Relaxed structures from a DFT study of the etch step (*O)Si(OH)3 + H2O(g) + H2O(g) → *OH + H2O(g) + Si(OH)4(g) (H2O breaking the last Si-O back bond, with a second H2O as the proton's relay; once the site has reacted with 1 H2O) on α-quartz SiO2(0001) with 9.7 geminal silanols per nm²

They can include metastable forms, forms that only their symmetry keeps from distorting, and reference structures, such as a clean host or a free molecule. Many lattices were held, and may come from another functional. Learned potentials proposed many of the starting structures, and made any amorphous part.

A slab (34 H, 87 O and 35 Si atoms), relaxed in r2SCAN+rVV10 with the first 56 atoms held:
156
Lattice="12.8783 0 0 -6.4392 11.153 0 0 0 27.5" pbc="T T F"
O 4.898 0.035 6
H 0.004 0.703 6.009
O 0.299 1.628 6
H 8.283 2.296 6.009
O 8.578 3.221 6
H 3.683 3.89 6.009
O 3.978 4.815 6
H -0.916 5.483 6.009
O -0.621 6.408 6
H 7.363 7.076 6.009
O 7.658 8.001 6
H 2.764 8.669 6.009
O 3.058 9.595 6
H -1.836 10.263 6.009
H 6.634 0.006 6.192
H 2.035 1.599 6.192
H 10.314 3.192 6.192
H 5.714 4.786 6.192
H 1.115 6.379 6.192
H -3.484 7.972 6.192
H 4.794 9.565 6.192
O 7.541 0.274 6.441
O 2.942 1.867 6.441
O -1.658 3.46 6.441
O 6.621 5.053 6.441
O 2.022 6.647 6.441
O -2.578 8.24 6.441
O 5.701 9.833 6.441
Si 4.106 0.968 7.098
Si -0.493 2.562 7.098
Si 7.786 4.155 7.098
Si 3.187 5.748 7.098
Si -1.413 7.341 7.098
Si 6.866 8.935 7.098
Si 2.267 10.528 7.098
O 9.677 0.513 7.697
O 5.077 2.107 7.697
O 0.478 3.7 7.697
O 8.757 5.293 7.697
O 4.157 6.887 7.697
O -0.442 8.48 7.697
O -5.042 10.073 7.697
O -0.869 1.538 8.291
O 7.41 3.131 8.291
O 2.81 4.724 8.291
O -1.789 6.317 8.291
O 6.49 7.911 8.291
O 1.891 9.504 8.291
O -2.709 11.097 8.291
Si 10.744 0.739 8.89
Si 6.144 2.333 8.89
Si 1.545 3.926 8.89
Si -3.054 5.519 8.89
Si 5.225 7.113 8.89
Si 0.625 8.706 8.89
Si -3.974 10.299 8.89
O 6.646 0.907 9.448
O 10.325 4.106 9.48
O 5.683 5.691 9.495
O 1.126 7.305 9.505
O -3.496 8.881 9.48
O 4.784 10.468 9.468
O 2.039 2.536 9.558
O 10.041 1.572 10.08
O 5.482 3.155 10.111
O 0.847 4.779 10.076
O 9.142 6.368 10.098
O 4.484 7.931 10.064
O -0.074 9.546 10.086
O -4.651 11.148 10.082
Si 4.42 9.427 10.649
Si 1.743 1.463 10.743
Si 9.996 3.068 10.673
Si 5.41 4.653 10.704
Si 0.839 6.261 10.705
Si -3.781 7.869 10.709
Si -0.122 11.051 10.663
O 2.94 9.689 11.242
O 4.861 0.185 11.284
O 0.251 1.678 11.338
O 8.528 3.328 11.282
O 3.948 4.808 11.375
O -0.607 6.506 11.379
O 7.648 8.136 11.38
O 7.404 0.136 11.838
O 6.535 4.923 11.835
O 1.974 6.446 11.847
O -2.628 8.105 11.822
O 5.479 9.599 11.839
O -1.792 3.257 11.851
O 2.822 1.637 11.951
Si 7.849 4.219 12.446
Si 2.302 10.607 12.411
Si 4.168 0.944 12.531
Si -0.479 2.562 12.469
Si 3.248 5.717 12.515
Si -1.321 7.443 12.486
Si 6.865 9.06 12.465
O 9.809 0.563 12.888
O -5.083 10.301 12.86
O 0.551 3.694 12.975
O 8.91 5.303 12.994
O 4.345 6.77 13.044
O -0.262 8.53 13.039
O 5.139 2.073 13.176
O 7.426 3.298 13.693
O 1.968 9.738 13.731
H -5.146 10.694 13.749
O -2.554 11.015 13.691
O -0.883 1.688 13.777
O 2.762 4.838 13.793
O -1.776 6.585 13.777
O 6.465 8.207 13.787
Si 10.65 0.902 14.229
Si 6.214 2.446 14.334
Si 1.423 4.071 14.272
Si -3.057 5.727 14.267
Si 5.27 7.241 14.286
Si 0.76 8.813 14.271
O 1.542 7.512 14.846
O 7.019 1.199 14.992
H 4.34 9.843 14.989
H 1.646 1.858 15.063
H 10.135 3.602 15.15
O -2.352 4.499 15.055
O 6.083 6.071 15.053
H 1.075 6.674 15.071
O 4.704 10.753 15.057
H 8.824 1.678 15.232
O 9.774 1.909 15.169
O 1.882 2.803 15.175
O 0.56 5.088 15.22
H 5.768 5.151 15.216
H 7.971 6.549 15.212
O 8.933 6.719 15.214
H 3.343 7.857 15.233
Si -3.002 10.788 15.224
O 1.87 0.11 15.326
H 6.58 0.402 15.344
H -0.402 4.917 15.251
O 4.29 8.11 15.277
O 5.546 3.475 15.41
H -3.275 8.471 15.392
O -0.002 9.642 15.444
O -2.762 9.25 15.682
H -0.885 9.325 15.71
H -5.176 10.852 16.026
H 4.877 3.207 16.07
O 4.411 0.524 16.165
H 5.807 10.47 16.378
H 2.797 2.938 16.581
H 4.045 1.2 16.763
O 6.584 10.311 16.961
H 6.592 9.362 17.122
O 3.564 2.845 17.197
H 3.335 3.263 18.031

A slab (30 H, 85 O and 35 Si atoms), relaxed in r2SCAN+rVV10 with the first 56 atoms held:
150
Lattice="12.8783 0 0 -6.4392 11.153 0 0 0 27.5" pbc="T T F"
O 4.898 0.035 6
H 0.004 0.703 6.009
O 0.299 1.628 6
H 8.283 2.296 6.009
O 8.578 3.221 6
H 3.683 3.89 6.009
O 3.978 4.815 6
H -0.916 5.483 6.009
O -0.621 6.408 6
H 7.363 7.076 6.009
O 7.658 8.001 6
H 2.764 8.669 6.009
O 3.058 9.595 6
H -1.836 10.263 6.009
H 6.634 0.006 6.192
H 2.035 1.599 6.192
H 10.314 3.192 6.192
H 5.714 4.786 6.192
H 1.115 6.379 6.192
H -3.484 7.972 6.192
H 4.794 9.565 6.192
O 7.541 0.274 6.441
O 2.942 1.867 6.441
O -1.658 3.46 6.441
O 6.621 5.053 6.441
O 2.022 6.647 6.441
O -2.578 8.24 6.441
O 5.701 9.833 6.441
Si 4.106 0.968 7.098
Si -0.493 2.562 7.098
Si 7.786 4.155 7.098
Si 3.187 5.748 7.098
Si -1.413 7.341 7.098
Si 6.866 8.935 7.098
Si 2.267 10.528 7.098
O 9.677 0.513 7.697
O 5.077 2.107 7.697
O 0.478 3.7 7.697
O 8.757 5.293 7.697
O 4.157 6.887 7.697
O -0.442 8.48 7.697
O -5.042 10.073 7.697
O -0.869 1.538 8.291
O 7.41 3.131 8.291
O 2.81 4.724 8.291
O -1.789 6.317 8.291
O 6.49 7.911 8.291
O 1.891 9.504 8.291
O -2.709 11.097 8.291
Si 10.744 0.739 8.89
Si 6.144 2.333 8.89
Si 1.545 3.926 8.89
Si -3.054 5.519 8.89
Si 5.225 7.113 8.89
Si 0.625 8.706 8.89
Si -3.974 10.299 8.89
O 6.62 0.909 9.478
O 2.043 2.53 9.532
O 10.304 4.103 9.487
O 5.705 5.697 9.49
O 1.116 7.291 9.481
O -3.491 8.886 9.49
O 4.774 10.466 9.473
O 10.057 1.575 10.091
O 5.476 3.165 10.102
O 0.855 4.771 10.085
O 9.145 6.368 10.097
O 4.487 7.931 10.066
O -0.055 9.539 10.099
O -4.665 11.148 10.072
Si 1.747 1.467 10.721
Si 10.01 3.069 10.693
Si 5.426 4.661 10.698
Si 0.841 6.263 10.694
Si -3.773 7.865 10.711
Si 4.425 9.425 10.659
Si -0.113 11.038 10.693
O 4.864 0.099 11.34
O 0.271 1.696 11.343
O 8.552 3.296 11.346
O 2.954 9.676 11.276
O 3.966 4.852 11.362
O -0.605 6.5 11.373
O 7.658 8.12 11.386
O 7.434 0.137 11.848
O -1.749 3.295 11.84
O 6.556 4.911 11.829
O 1.982 6.486 11.82
O -2.628 8.091 11.834
O 5.5 9.601 11.837
O 2.844 1.642 11.904
Si 2.324 10.603 12.444
Si 4.162 0.945 12.525
Si -0.435 2.613 12.469
Si 7.855 4.217 12.479
Si 3.273 5.787 12.484
Si -1.316 7.428 12.488
Si 6.875 9.045 12.463
O -5.037 10.272 12.842
O 9.852 0.536 12.929
O 0.614 3.73 12.972
O 8.921 5.307 13.006
O 4.358 6.863 12.993
O -0.267 8.527 13.034
O 5.192 2.067 13.074
H -5.308 10.861 13.559
O -0.844 1.745 13.775
O 7.408 3.349 13.763
O 2.814 4.934 13.782
O -1.755 6.566 13.784
O 6.494 8.207 13.799
O 1.951 9.742 13.761
O -2.623 11.132 13.769
Si 10.75 0.87 14.244
Si 6.178 2.451 14.302
Si 1.537 4.069 14.259
Si -3.036 5.708 14.277
Si 5.271 7.26 14.275
Si 0.739 8.81 14.279
O 1.507 7.511 14.87
O 6.97 1.216 14.993
O 2.219 2.791 14.985
O 6.053 6.031 14.987
O 4.977 10.752 14.98
O -2.341 4.468 15.052
H 1.066 6.665 15.102
H 4.549 9.883 15.118
H 8.883 1.609 15.234
O 9.838 1.817 15.222
H 1.712 2.004 15.242
H 10.151 3.571 15.155
H 5.658 5.156 15.184
H 7.999 6.531 15.233
O 8.959 6.703 15.232
H 3.362 7.886 15.247
Si -3.153 10.799 15.245
H 6.537 0.398 15.298
O 5.325 3.396 15.335
H -0.331 4.818 15.255
O 0.63 4.982 15.274
O 4.312 8.112 15.292
O 1.711 0.116 15.39
H 4.396 3.14 15.447
H -3.37 8.454 15.412
O -0.063 9.644 15.43
H -0.96 9.331 15.645
O -2.887 9.264 15.679
H -5.427 10.69 15.713
O 4.209 0.586 16.206
H 4.163 0.467 17.158
